Relaxed structures from a DFT study of Fe on Mo's site beside a vacancy of Se in free-standing monolayer 2H-MoSe2

They can include metastable forms and reference structures, such as a clean host or a free molecule. Learned potentials proposed many of the starting structures, and made any amorphous part.

A slab (FeMo35Se71, charge -1, net moment 1 μB), relaxed in r2SCAN+rVV10:
107
Lattice="19.822 0 0 -9.911 17.1663 0 0 0 19" pbc="T T F"
Se 3.325 1.937 7.815
Se 16.513 1.923 7.821
Se -1.653 4.747 7.833
Se 1.661 4.754 7.828
Se 6.573 13.324 7.847
Se -8.243 16.199 7.809
Se -4.935 16.212 7.842
Se 4.928 16.203 7.843
Se 8.213 16.166 7.786
Se 6.615 1.919 7.88
Se 9.913 1.914 7.895
Se 13.213 1.916 7.878
Se 4.963 4.781 7.885
Se 8.263 4.775 7.902
Se 11.566 4.774 7.903
Se 14.868 4.774 7.887
Se -3.301 7.618 7.889
Se 0 7.625 7.875
Se 3.303 7.623 7.885
Se 6.608 7.632 7.899
Se 9.913 7.632 7.906
Se 13.217 7.63 7.9
Se -4.952 10.482 7.893
Se -1.652 10.484 7.885
Se 1.647 10.484 7.884
Se 4.947 10.478 7.891
Se 8.256 10.488 7.889
Se 11.566 10.489 7.89
Se -6.586 13.338 7.85
Se -3.296 13.346 7.879
Se -0.003 13.347 7.884
Se 3.287 13.341 7.877
Se 9.911 13.35 7.852
Se -1.646 16.214 7.879
Se 1.643 16.213 7.879
Se 0.009 1.699 7.978
Fe 9.867 16.854 9.303
Mo -1.605 2.856 9.442
Mo 1.633 2.863 9.439
Mo 6.605 0 9.525
Mo 9.911 0 9.543
Mo 16.49 0.029 9.465
Mo 3.338 0.057 9.467
Mo 4.948 2.87 9.523
Mo 14.882 2.862 9.523
Mo -3.279 5.7 9.536
Mo 0.005 5.689 9.505
Mo 3.284 5.707 9.532
Mo -1.649 8.573 9.539
Mo 1.65 8.574 9.537
Mo -3.3 11.442 9.543
Mo -0.002 11.439 9.542
Mo 3.296 11.44 9.542
Mo 6.6 11.447 9.539
Mo -6.605 11.455 9.539
Mo 9.909 11.457 9.531
Mo -8.229 14.323 9.481
Mo -4.959 14.31 9.518
Mo -1.652 14.307 9.538
Mo 1.647 14.305 9.537
Mo 4.949 14.301 9.517
Mo 8.215 14.309 9.477
Mo 3.304 17.164 9.525
Mo 8.258 2.863 9.551
Mo 11.571 2.861 9.551
Mo 6.605 5.728 9.554
Mo 9.914 5.724 9.562
Mo 13.224 5.724 9.555
Mo -4.948 8.576 9.552
Mo 4.948 8.576 9.551
Mo 8.257 8.59 9.556
Mo 11.568 8.59 9.557
Se -8.368 16.347 11.009
Se 8.338 16.312 11.026
Se 3.225 1.922 11.148
Se 16.609 1.911 11.139
Se 9.908 13.411 11.142
Se 6.587 1.903 11.19
Se 9.913 1.905 11.204
Se 13.241 1.9 11.19
Se -1.59 4.687 11.171
Se 1.603 4.691 11.17
Se 4.937 4.762 11.193
Se 8.254 4.767 11.212
Se 11.573 4.765 11.212
Se 14.891 4.754 11.194
Se -3.286 7.603 11.198
Se 0.001 7.592 11.177
Se 3.287 7.605 11.198
Se 6.602 7.633 11.212
Se 9.913 7.638 11.214
Se 13.223 7.632 11.213
Se -4.955 10.496 11.2
Se -1.651 10.481 11.198
Se 1.647 10.48 11.198
Se 4.95 10.492 11.2
Se 8.261 10.513 11.199
Se 11.559 10.515 11.198
Se -6.62 13.389 11.18
Se -3.313 13.361 11.188
Se -0.003 13.351 11.195
Se 3.305 13.356 11.189
Se 6.609 13.377 11.18
Se -4.986 16.231 11.162
Se -1.662 16.216 11.193
Se 1.659 16.214 11.192
Se 4.98 16.223 11.16

A slab (FeMo35Se71, charge -1, net moment 3 μB), relaxed in r2SCAN+rVV10:
107
Lattice="19.822 0 0 -9.911 17.1663 0 0 0 19" pbc="T T F"
Se -0.001 1.846 7.838
Se 3.304 1.923 7.792
Se 16.516 1.922 7.793
Se -1.666 4.789 7.793
Se 1.664 4.789 7.794
Se -6.604 13.336 7.85
Se 6.602 13.335 7.85
Se -8.302 16.185 7.82
Se -4.959 16.203 7.832
Se 4.957 16.203 7.833
Se 8.3 16.185 7.82
Se 6.603 1.914 7.863
Se 9.91 1.911 7.88
Se 13.217 1.914 7.863
Se 4.956 4.777 7.865
Se 8.258 4.77 7.889
Se 11.563 4.769 7.889
Se 14.864 4.776 7.865
Se -3.307 7.636 7.87
Se -0.001 7.649 7.852
Se 3.306 7.636 7.87
Se 6.605 7.628 7.89
Se 9.91 7.625 7.899
Se 13.215 7.628 7.89
Se -4.956 10.486 7.884
Se -1.654 10.497 7.873
Se 1.652 10.497 7.873
Se 4.955 10.486 7.884
Se 8.255 10.477 7.891
Se 11.566 10.477 7.891
Se -3.304 13.349 7.872
Se 3.303 13.349 7.872
Se 9.91 13.31 7.856
Se -0.001 13.355 7.872
Se -1.653 16.215 7.868
Se 1.651 16.215 7.868
Mo 3.296 0.031 9.448
Mo 16.525 0.029 9.449
Mo -1.602 2.884 9.386
Mo 1.601 2.883 9.386
Fe 9.909 17.133 9.362
Mo 6.589 -0.001 9.51
Mo 9.91 0.001 9.528
Mo 13.232 -0.001 9.51
Mo 4.929 2.864 9.5
Mo 8.25 2.856 9.535
Mo 11.571 2.856 9.535
Mo 14.892 2.864 9.501
Mo -3.286 5.714 9.51
Mo -0.001 5.709 9.474
Mo 3.284 5.714 9.51
Mo 6.597 5.718 9.54
Mo 13.224 5.718 9.54
Mo -4.949 8.579 9.542
Mo -1.651 8.584 9.522
Mo 1.649 8.584 9.522
Mo 4.947 8.579 9.542
Mo -6.602 11.449 9.538
Mo -3.304 11.445 9.534
Mo -0.001 11.448 9.53
Mo 3.302 11.445 9.534
Mo 6.6 11.449 9.539
Mo 9.91 11.432 9.541
Mo -4.97 14.31 9.512
Mo -1.655 14.31 9.526
Mo 1.653 14.31 9.526
Mo 4.968 14.309 9.513
Mo 8.262 14.262 9.497
Mo 11.558 14.263 9.497
Mo 9.91 5.716 9.55
Mo 8.253 8.576 9.552
Mo 11.567 8.576 9.552
Se -8.379 16.328 11.019
Se 8.377 16.326 11.019
Se 3.185 1.919 11.109
Se 16.636 1.919 11.109
Se -1.595 4.698 11.133
Se 1.594 4.698 11.133
Se -5.009 16.235 11.146
Se 5.007 16.235 11.147
Se 6.568 1.903 11.171
Se 9.91 1.903 11.189
Se 13.253 1.903 11.171
Se 4.924 4.753 11.174
Se 8.247 4.758 11.198
Se 11.573 4.758 11.198
Se 14.897 4.752 11.174
Se -3.285 7.608 11.183
Se -0.001 7.6 11.158
Se 3.283 7.608 11.183
Se 6.594 7.621 11.202
Se 9.91 7.623 11.208
Se 13.227 7.621 11.203
Se -4.951 10.493 11.195
Se -1.65 10.487 11.186
Se 1.648 10.487 11.186
Se 4.949 10.492 11.195
Se 8.252 10.492 11.2
Se 11.569 10.492 11.2
Se -6.619 13.377 11.185
Se -3.316 13.365 11.178
Se -0.001 13.359 11.184
Se 3.314 13.365 11.178
Se 6.617 13.376 11.185
Se 9.91 13.36 11.177
Se -1.669 16.221 11.176
Se 1.667 16.22 11.176

A slab (FeMo35Se71, charge -1, net moment 3 μB), relaxed in r2SCAN+rVV10:
107
Lattice="19.822 0 0 -9.911 17.1663 0 0 0 19" pbc="T T F"
Se 3.394 1.915 7.783
Se 6.647 1.909 7.847
Se 9.917 1.905 7.847
Se 13.19 1.903 7.844
Se 16.459 1.884 7.794
Se -1.671 4.78 7.807
Se 1.681 4.764 7.817
Se 8.271 4.776 7.847
Se 11.564 4.773 7.847
Se 3.306 7.646 7.833
Se 6.613 7.64 7.847
Se 13.214 7.638 7.848
Se -3.309 7.652 7.835
Se -4.952 10.495 7.848
Se -1.65 10.483 7.843
Se 1.639 10.479 7.843
Se 4.939 10.48 7.846
Se 8.256 10.498 7.847
Se 11.564 10.503 7.848
Se -6.578 13.342 7.822
Se -3.294 13.346 7.848
Se -0.007 13.341 7.845
Se 3.275 13.335 7.843
Se 6.547 13.309 7.815
Se -4.916 16.207 7.835
Se -1.638 16.206 7.841
Se 1.638 16.202 7.842
Se 4.909 16.189 7.839
Se 8.18 16.181 7.829
Se 4.97 4.792 7.864
Se 14.867 4.778 7.866
Se 0 7.596 7.871
Se 9.915 7.64 7.852
Se 9.902 13.374 7.874
Se -8.223 16.248 7.884
Se 0.009 1.551 9.363
Mo 16.428 0.017 9.497
Mo 3.421 0.083 9.497
Mo 14.837 2.839 9.503
Mo 1.916 2.934 9.497
Mo 5.001 2.86 9.503
Mo 8.281 2.867 9.505
Mo 11.557 2.862 9.505
Mo 17.92 2.967 9.498
Mo 0.004 5.655 9.503
Mo 6.629 5.739 9.505
Mo 9.917 5.729 9.505
Mo 13.207 5.733 9.505
Mo -3.293 5.772 9.504
Mo 3.3 5.771 9.504
Mo -4.954 8.592 9.505
Mo -1.663 8.583 9.504
Mo 1.662 8.581 9.504
Mo 4.95 8.583 9.504
Mo 8.259 8.596 9.504
Mo 11.567 8.597 9.504
Mo -3.295 11.441 9.504
Mo -0.005 11.435 9.504
Mo 3.284 11.433 9.503
Mo 6.586 11.435 9.503
Mo 9.908 11.448 9.501
Mo -6.6 11.454 9.504
Mo -8.172 14.302 9.496
Mo -4.948 14.297 9.502
Mo -1.646 14.303 9.504
Mo 1.636 14.297 9.504
Mo 4.927 14.274 9.501
Mo 8.131 14.269 9.495
Fe 9.836 16.388 9.474
Mo -3.273 17.157 9.503
Mo 0.001 17.159 9.505
Mo 3.276 17.154 9.503
Se 4.969 4.79 11.144
Se 14.868 4.776 11.142
Se 0.001 7.595 11.136
Se 9.901 13.381 11.121
Se 8.205 16.2 11.141
Se -8.248 16.269 11.087
Se 3.384 1.91 11.217
Se 6.644 1.908 11.161
Se 9.917 1.904 11.163
Se 13.193 1.902 11.164
Se 16.467 1.879 11.207
Se -1.669 4.773 11.197
Se 1.679 4.757 11.186
Se 8.271 4.776 11.163
Se 11.564 4.773 11.162
Se 3.305 7.646 11.175
Se 6.613 7.64 11.162
Se 9.914 7.641 11.158
Se 13.214 7.639 11.162
Se -3.308 7.651 11.174
Se -4.952 10.496 11.161
Se -1.65 10.483 11.165
Se 1.639 10.48 11.165
Se 4.94 10.482 11.161
Se 8.257 10.501 11.159
Se 11.562 10.506 11.159
Se -6.584 13.349 11.18
Se -3.296 13.348 11.159
Se -0.006 13.341 11.162
Se 3.278 13.336 11.162
Se 6.553 13.317 11.184
Se -4.924 16.208 11.167
Se -1.639 16.205 11.167
Se 1.639 16.202 11.165
Se 4.916 16.189 11.162

A slab (FeMo35Se71, charge -1, net moment 1 μB), relaxed in r2SCAN+rVV10:
107
Lattice="19.822 0 0 -9.911 17.1663 0 0 0 19" pbc="T T F"
Se 3.387 1.907 7.781
Se 6.644 1.907 7.844
Se 9.91 1.906 7.846
Se 13.176 1.906 7.845
Se 16.432 1.905 7.782
Se -1.676 4.755 7.817
Se 1.675 4.753 7.818
Se 8.266 4.778 7.845
Se 11.555 4.777 7.846
Se -3.307 7.643 7.832
Se 3.306 7.642 7.832
Se 6.611 7.642 7.845
Se 9.911 7.644 7.85
Se 13.21 7.641 7.845
Se -4.944 10.486 7.845
Se -1.644 10.476 7.841
Se 1.643 10.476 7.841
Se 4.943 10.486 7.846
Se 8.257 10.507 7.845
Se 11.563 10.507 7.844
Se -6.555 13.327 7.813
Se -3.282 13.34 7.844
Se -0.001 13.338 7.844
Se 3.281 13.34 7.844
Se 6.554 13.327 7.814
Se -4.911 16.202 7.837
Se -1.637 16.203 7.84
Se 1.634 16.202 7.84
Se 4.908 16.201 7.837
Se 4.967 4.787 7.862
Se 14.855 4.786 7.864
Se -0.001 7.586 7.868
Se 9.91 13.39 7.879
Se -8.195 16.225 7.859
Se 8.193 16.226 7.862
Se -0.002 1.522 9.413
Mo 3.416 0.071 9.497
Mo 16.402 0.069 9.498
Mo 1.912 2.918 9.497
Mo 4.998 2.852 9.501
Mo 8.274 2.868 9.504
Mo 11.546 2.867 9.504
Mo 14.822 2.851 9.503
Mo 17.906 2.922 9.498
Mo 0 5.646 9.501
Mo 6.624 5.739 9.503
Mo 9.911 5.733 9.503
Mo 13.197 5.739 9.503
Mo -3.298 5.765 9.502
Mo 3.298 5.764 9.502
Mo -4.951 8.585 9.502
Mo -1.662 8.576 9.502
Mo 1.661 8.575 9.502
Mo 4.95 8.585 9.502
Mo 8.257 8.602 9.502
Mo 11.565 8.602 9.502
Mo -6.592 11.447 9.5
Mo -3.288 11.435 9.502
Mo -0.001 11.431 9.502
Mo 3.287 11.435 9.502
Mo 6.591 11.447 9.501
Mo 9.91 11.455 9.499
Mo -8.132 14.29 9.495
Mo -4.935 14.285 9.5
Mo -1.64 14.298 9.502
Mo 1.638 14.298 9.503
Mo 4.933 14.285 9.5
Mo 8.131 14.29 9.495
Fe 9.912 16.326 9.48
Mo -3.27 17.156 9.502
Mo -0.001 17.158 9.504
Mo 3.267 17.155 9.503
Se 4.965 4.785 11.141
Se 14.856 4.785 11.142
Se 0 7.586 11.134
Se 9.911 13.395 11.113
Se -8.214 16.237 11.116
Se 8.213 16.238 11.115
Se 3.381 1.903 11.217
Se 6.641 1.906 11.161
Se 9.91 1.905 11.162
Se 13.178 1.905 11.162
Se 16.438 1.901 11.219
Se 1.675 4.749 11.181
Se -1.675 4.751 11.184
Se 8.265 4.778 11.162
Se 11.556 4.778 11.162
Se -3.306 7.643 11.172
Se 3.305 7.642 11.171
Se 6.611 7.643 11.16
Se 9.911 7.646 11.155
Se 13.21 7.643 11.16
Se -4.945 10.487 11.157
Se -1.645 10.476 11.162
Se 1.643 10.476 11.162
Se 4.944 10.487 11.158
Se 8.259 10.509 11.157
Se 11.562 10.509 11.157
Se -6.56 13.331 11.184
Se -3.285 13.34 11.159
Se -0.001 13.337 11.161
Se 3.283 13.34 11.159
Se 6.559 13.331 11.185
Se -4.917 16.202 11.162
Se -1.638 16.202 11.166
Se 1.635 16.202 11.166
Se 4.913 16.201 11.164

A slab (FeMo35Se71, charge -1, net moment 5 μB), relaxed in r2SCAN+rVV10:
107
Lattice="19.822 0 0 -9.911 17.1663 0 0 0 19" pbc="T T F"
Se 3.355 1.906 7.795
Se 16.463 1.905 7.796
Se -1.666 4.848 7.792
Se 1.665 4.846 7.793
Se -6.58 13.314 7.848
Se 6.578 13.315 7.849
Se -8.241 16.148 7.809
Se 8.241 16.149 7.813
Se 6.622 1.908 7.877
Se 9.91 1.906 7.893
Se 13.198 1.908 7.878
Se 4.957 4.778 7.887
Se 8.26 4.764 7.895
Se 11.56 4.764 7.895
Se 14.863 4.777 7.887
Se 6.606 7.626 7.892
Se 9.91 7.62 7.9
Se 13.214 7.626 7.892
Se -3.312 7.662 7.87
Se -0.001 7.652 7.881
Se 3.31 7.662 7.87
Se -4.951 10.488 7.887
Se -1.65 10.504 7.881
Se 1.648 10.504 7.881
Se 4.949 10.488 7.888
Se 8.252 10.471 7.887
Se 11.568 10.471 7.887
Se -3.293 13.347 7.878
Se 3.291 13.348 7.879
Se 9.91 13.311 7.867
Se -0.001 13.357 7.885
Se -4.943 16.197 7.857
Se -1.648 16.213 7.882
Se 1.646 16.213 7.883
Se 4.941 16.197 7.858
Se -0.003 1.764 8.326
Mo 1.796 2.972 9.432
Mo 18.02 2.977 9.434
Fe 9.912 16.761 9.382
Mo 3.315 0.017 9.479
Mo 16.505 0.017 9.481
Mo 4.954 2.843 9.521
Mo 14.865 2.843 9.522
Mo 8.257 2.855 9.549
Mo 11.562 2.855 9.55
Mo -0.001 5.718 9.507
Mo 6.607 5.72 9.546
Mo 13.213 5.72 9.546
Mo -3.29 5.762 9.519
Mo 3.288 5.761 9.519
Mo -4.955 8.587 9.545
Mo -1.66 8.601 9.535
Mo 1.658 8.601 9.535
Mo 4.952 8.587 9.546
Mo -6.601 11.44 9.539
Mo -3.299 11.448 9.542
Mo 3.297 11.448 9.542
Mo 6.599 11.44 9.54
Mo 9.91 11.423 9.534
Mo -0.001 11.452 9.543
Mo -8.221 14.256 9.496
Mo -4.958 14.291 9.523
Mo -1.652 14.309 9.54
Mo 1.65 14.309 9.541
Mo 4.956 14.291 9.524
Mo 8.219 14.257 9.497
Mo -3.307 17.163 9.53
Mo -0.001 17.163 9.546
Mo 3.305 17.163 9.531
Mo 9.91 5.713 9.555
Mo 8.254 8.576 9.551
Mo 11.566 8.575 9.551
Se -8.326 16.256 11.078
Se 8.327 16.258 11.078
Se 3.25 1.887 11.172
Se 6.59 1.901 11.194
Se 9.909 1.901 11.206
Se 13.229 1.901 11.195
Se 16.568 1.887 11.174
Se -1.645 4.763 11.176
Se 1.642 4.761 11.174
Se 4.93 4.762 11.173
Se 8.251 4.761 11.208
Se 11.569 4.761 11.208
Se 14.89 4.762 11.173
Se -3.299 7.639 11.198
Se -0.001 7.623 11.171
Se 3.296 7.639 11.199
Se 6.599 7.624 11.206
Se 9.91 7.624 11.208
Se 13.22 7.624 11.206
Se -4.953 10.494 11.2
Se -1.65 10.497 11.201
Se 1.648 10.497 11.201
Se 4.951 10.494 11.201
Se 8.256 10.489 11.199
Se 11.564 10.489 11.199
Se -6.605 13.353 11.194
Se -3.308 13.358 11.193
Se -0.001 13.359 11.199
Se 3.306 13.358 11.194
Se 6.604 13.353 11.195
Se 9.91 13.354 11.153
Se -4.987 16.214 11.164
Se -1.663 16.215 11.197
Se 1.66 16.215 11.198
Se 4.985 16.214 11.165

A slab (FeMo35Se71, charge -1, net moment 1 μB), relaxed in HSE06:
107
Lattice="19.6876 0 0 -9.8438 17.05 0 0 0 19" pbc="T T F"
Se 3.33 1.926 7.814
Se 16.387 1.898 7.826
Se -1.65 4.742 7.83
Se 1.655 4.755 7.813
Se 8.118 16.034 7.794
Se -8.17 16.095 7.834
Se 6.583 1.901 7.892
Se 9.848 1.898 7.906
Se 13.117 1.898 7.887
Se 4.936 4.749 7.893
Se 8.21 4.741 7.909
Se 11.487 4.74 7.91
Se 14.765 4.743 7.894
Se -3.281 7.575 7.896
Se 0 7.58 7.886
Se 3.285 7.585 7.886
Se 6.566 7.582 7.904
Se 9.847 7.58 7.912
Se 13.127 7.58 7.906
Se -4.916 10.412 7.902
Se -1.64 10.416 7.896
Se 1.635 10.417 7.893
Se 4.911 10.408 7.9
Se 8.199 10.417 7.897
Se 11.489 10.418 7.897
Se -6.529 13.243 7.857
Se 3.258 13.248 7.889
Se 6.512 13.221 7.856
Se -3.269 13.255 7.892
Se -0.004 13.255 7.897
Se 9.845 13.264 7.871
Se -4.889 16.1 7.856
Se -1.63 16.101 7.893
Se 1.627 16.099 7.892
Se 4.877 16.082 7.853
Se 0.008 1.754 7.969
Fe 9.776 16.757 9.329
Mo -1.621 2.868 9.426
Mo 1.686 2.875 9.429
Mo 16.354 0.008 9.472
Mo 3.334 0.056 9.477
Mo 4.927 2.846 9.524
Mo 14.774 2.84 9.52
Mo -3.259 5.671 9.535
Mo 0.007 5.655 9.504
Mo 3.266 5.687 9.522
Mo -1.64 8.52 9.542
Mo 1.643 8.522 9.538
Mo -6.558 11.376 9.541
Mo -3.275 11.364 9.547
Mo -0.003 11.361 9.547
Mo 3.271 11.361 9.547
Mo 6.552 11.364 9.543
Mo 9.843 11.375 9.532
Mo -8.15 14.212 9.489
Mo -4.919 14.208 9.525
Mo -1.638 14.209 9.545
Mo 1.633 14.205 9.545
Mo 4.906 14.196 9.525
Mo 8.134 14.187 9.485
Mo -3.272 17.046 9.534
Mo 0.001 17.048 9.55
Mo 3.274 17.044 9.531
Mo 8.208 2.844 9.554
Mo 11.492 2.841 9.552
Mo 6.567 5.691 9.552
Mo 9.848 5.686 9.561
Mo 13.132 5.687 9.554
Mo -4.916 8.519 9.554
Mo 4.917 8.52 9.551
Mo 8.203 8.532 9.555
Mo 11.49 8.532 9.556
Se -8.295 16.214 11.023
Se 16.486 1.902 11.125
Se 9.842 13.316 11.132
Se 8.243 16.17 11.052
Se 3.222 1.908 11.151
Se 6.551 1.892 11.187
Se 9.849 1.893 11.201
Se 13.149 1.889 11.185
Se -1.586 4.672 11.161
Se 1.612 4.678 11.157
Se 4.906 4.735 11.178
Se 8.201 4.737 11.206
Se 11.495 4.734 11.205
Se 14.788 4.722 11.183
Se 0.004 7.544 11.169
Se -3.267 7.557 11.194
Se 3.269 7.56 11.191
Se 6.56 7.581 11.204
Se 9.847 7.586 11.206
Se 13.132 7.579 11.206
Se -4.921 10.423 11.195
Se -1.64 10.41 11.197
Se 1.635 10.408 11.196
Se 4.915 10.416 11.197
Se 8.207 10.438 11.193
Se 11.482 10.441 11.192
Se -6.562 13.288 11.184
Se -3.287 13.267 11.188
Se -0.003 13.258 11.197
Se 3.276 13.26 11.19
Se 6.549 13.27 11.185
Se -4.94 16.117 11.166
Se -1.645 16.104 11.196
Se 1.644 16.102 11.194
Se 4.929 16.105 11.166

A slab (FeMo35Se71, charge -1, net moment 5 μB), relaxed in HSE06:
107
Lattice="19.6876 0 0 -9.8438 17.05 0 0 0 19" pbc="T T F"
Se 3.312 1.887 7.817
Se 16.355 1.883 7.82
Se 1.666 4.811 7.822
Se -1.651 4.85 7.782
Se -8.159 16.018 7.802
Se 8.177 16.047 7.84
Se 6.57 1.892 7.89
Se 9.839 1.89 7.91
Se 13.103 1.888 7.893
Se 4.924 4.743 7.902
Se 8.202 4.732 7.914
Se 11.479 4.73 7.912
Se 14.761 4.743 7.898
Se -3.289 7.619 7.886
Se 0.007 7.613 7.897
Se 3.291 7.603 7.901
Se 6.561 7.574 7.917
Se 9.841 7.567 7.92
Se 13.123 7.574 7.908
Se -4.915 10.417 7.905
Se -1.633 10.434 7.902
Se 1.644 10.431 7.909
Se 4.92 10.414 7.917
Se 8.196 10.396 7.914
Se 11.49 10.397 7.91
Se -6.533 13.219 7.87
Se 6.546 13.228 7.885
Se 9.844 13.207 7.885
Se -3.265 13.251 7.899
Se 0.005 13.262 7.909
Se 3.274 13.252 7.908
Se -4.89 16.073 7.859
Se -1.631 16.097 7.9
Se 1.634 16.097 7.906
Se 4.897 16.078 7.881
Se -0.019 1.842 8.115
Mo 1.7 2.933 9.411
Mo 17.915 3.002 9.421
Fe 9.876 16.715 9.386
Mo 4.914 2.826 9.523
Mo 14.758 2.824 9.524
Mo -3.267 5.724 9.519
Mo -0.002 5.692 9.512
Mo 3.27 5.707 9.54
Mo -1.644 8.543 9.546
Mo 11.512 14.133 9.51
Mo -4.917 14.194 9.534
Mo 4.921 14.197 9.546
Mo 8.195 14.155 9.519
Mo -6.532 17.034 9.472
Mo -3.283 17.043 9.537
Mo 3.278 17.045 9.547
Mo 6.541 17.041 9.499
Mo 8.196 2.833 9.557
Mo 11.481 2.834 9.559
Mo 6.559 5.678 9.56
Mo 9.842 5.672 9.566
Mo 13.125 5.68 9.553
Mo -4.921 8.529 9.555
Mo 1.649 8.54 9.555
Mo 4.921 8.524 9.568
Mo 8.199 8.512 9.569
Mo 11.488 8.512 9.564
Mo 9.844 11.339 9.553
Mo -6.55 11.357 9.553
Mo -3.274 11.366 9.556
Mo 0.003 11.372 9.561
Mo 3.28 11.367 9.565
Mo 6.558 11.358 9.562
Mo -1.637 14.208 9.555
Mo 1.641 14.207 9.56
Mo -0.002 17.045 9.558
Se 3.197 1.891 11.132
Se 16.467 1.885 11.148
Se -8.253 16.133 11.08
Se 8.27 16.162 11.087
Se 6.536 1.884 11.19
Se 9.838 1.888 11.208
Se 13.139 1.89 11.198
Se -1.633 4.748 11.18
Se 1.616 4.713 11.163
Se 4.899 4.717 11.181
Se 8.195 4.724 11.212
Se 11.492 4.727 11.209
Se 14.791 4.728 11.169
Se -3.277 7.585 11.197
Se 0 7.573 11.18
Se 3.275 7.576 11.211
Se 6.557 7.565 11.218
Se 9.846 7.567 11.215
Se 13.133 7.567 11.209
Se -4.916 10.419 11.208
Se -1.638 10.422 11.209
Se 1.639 10.423 11.214
Se 4.921 10.419 11.217
Se 8.203 10.411 11.213
Se 11.492 10.41 11.206
Se -6.555 13.257 11.198
Se -3.283 13.264 11.199
Se 0 13.265 11.21
Se 3.286 13.265 11.209
Se 6.571 13.266 11.203
Se 9.852 13.25 11.175
Se -4.946 16.102 11.17
Se -1.651 16.104 11.201
Se 1.645 16.104 11.206
Se 4.94 16.101 11.182

A slab (FeMo35Se71, charge -1, net moment 3 μB), relaxed in HSE06:
107
Lattice="19.6876 0 0 -9.8438 17.05 0 0 0 19" pbc="T T F"
Se 3.369 1.91 7.802
Se 16.361 1.891 7.816
Se -1.654 4.746 7.846
Se 1.65 4.795 7.8
Se 6.503 13.209 7.847
Se 8.109 16.018 7.79
Se -8.159 16.069 7.822
Se 6.596 1.89 7.89
Se 9.848 1.889 7.904
Se 13.109 1.891 7.885
Se 4.935 4.748 7.895
Se 8.212 4.734 7.905
Se 11.485 4.735 7.908
Se 14.761 4.739 7.901
Se -3.283 7.573 7.902
Se -0.006 7.574 7.899
Se 3.284 7.599 7.879
Se 6.566 7.577 7.9
Se 9.847 7.574 7.911
Se 13.126 7.574 7.909
Se -4.916 10.404 7.908
Se -1.643 10.409 7.902
Se 1.629 10.414 7.894
Se 4.908 10.406 7.896
Se 8.197 10.41 7.893
Se 11.489 10.41 7.898
Se -6.523 13.227 7.855
Se -3.268 13.245 7.896
Se -0.007 13.248 7.899
Se 3.252 13.241 7.886
Se 9.843 13.255 7.875
Se -4.891 16.088 7.865
Se -1.631 16.092 7.893
Se 1.622 16.091 7.89
Se 4.869 16.074 7.85
Se 0.031 1.75 8.118
Fe 9.792 16.656 9.332
Mo 1.794 2.919 9.434
Mo 17.991 2.855 9.436
Mo 3.335 0.05 9.484
Mo 16.344 0.006 9.468
Mo 4.944 2.831 9.524
Mo 14.762 2.826 9.525
Mo -3.267 5.675 9.544
Mo 0.006 5.654 9.52
Mo 3.269 5.711 9.517
Mo 6.572 5.687 9.547
Mo 1.643 8.524 9.541
Mo 4.918 8.522 9.547
Mo -6.559 11.367 9.545
Mo 3.267 11.357 9.546
Mo 6.548 11.358 9.539
Mo 9.84 11.364 9.531
Mo -8.137 14.191 9.49
Mo -4.92 14.193 9.529
Mo -1.638 14.202 9.548
Mo 1.631 14.199 9.545
Mo 4.902 14.186 9.521
Mo 8.115 14.175 9.481
Mo -3.268 17.038 9.536
Mo -0.001 17.04 9.55
Mo 3.267 17.037 9.529
Mo 8.214 2.837 9.553
Mo 11.488 2.835 9.551
Mo 9.847 5.679 9.559
Mo 13.126 5.681 9.556
Mo -1.645 8.518 9.552
Mo 8.201 8.527 9.552
Mo 11.488 8.525 9.557
Mo 14.768 8.513 9.56
Mo -3.276 11.357 9.554
Mo -0.005 11.357 9.552
Se -8.293 16.198 11.034
Se 8.235 16.15 11.05
Se 16.451 1.883 11.149
Se 9.838 13.306 11.124
Se 3.266 1.883 11.175
Se 6.563 1.885 11.19
Se 9.849 1.885 11.202
Se 13.136 1.879 11.186
Se -1.608 4.668 11.165
Se 1.648 4.704 11.168
Se 4.908 4.735 11.167
Se 8.201 4.732 11.204
Se 11.489 4.727 11.206
Se 14.779 4.716 11.184
Se 0.004 7.546 11.178
Se -3.273 7.557 11.204
Se 3.276 7.571 11.193
Se 6.559 7.576 11.2
Se 9.843 7.579 11.204
Se 13.126 7.572 11.21
Se -4.923 10.416 11.201
Se -1.64 10.407 11.206
Se 1.635 10.407 11.2
Se 4.913 10.414 11.195
Se 8.203 10.43 11.191
Se 11.477 10.432 11.194
Se -6.559 13.274 11.192
Se -3.286 13.26 11.193
Se -0.003 13.253 11.199
Se 3.273 13.254 11.19
Se 6.54 13.259 11.187
Se -4.939 16.105 11.167
Se -1.644 16.096 11.199
Se 1.641 16.095 11.194
Se 4.923 16.095 11.161
